r2SCAN meta-GGA run on amorphous InGaZnO4 of low density (5.53 g/cm³), Ga atom (bonded to 5 O at 1.81 to 2.28 Å), defect-free, quenched sample 7 (remark: such values missed their lab check; a learned potential made the glass) finished: ⁷¹Ga quadrupole coupling constant (C_Q) = -16.7 MHz, quadrupole asymmetry parameter η = 0.78